Calculated properties

* Li5PS in P63/mmc: DFT-HSE06 calculated minimum direct band gap 3.18 eV